Crystal  Case  Method  Remark  κL reduction at room temperature [%]  Additional thermal resistivity at room temperature [m K/kW]
3C-SiC  Ga_Si defect, q = -1, defect density 1×10²⁰ cm⁻³, without phonon-carrier scattering  r2SCAN + T-matrix and Boltzmann transport  this method missed its lab check on dopants that give free carriers; the defect's scattering is probably a little low; may not be converged in the phonon mesh  50  1.9